First-principles data

## W2CrB6 (space group P6/mmm)
r2SCAN results
mean atomic volume: 8.5 A^3/atom